First-principles data

GaN:Ge (P63mc, [Ge] = 1.2×10²¹ cm⁻³, 2.78% of N sites), neutral dopants arranged periodically, fixed undoped r2SCAN cell, without spin-orbit interaction | HSE06 on r2SCAN geometries (remark: not checked against measurements) | Ge-projected weight of the conduction-band edge: 1.0 % | spin splitting at the bottom of the conduction band (E_minority − E_majority): 0.013 eV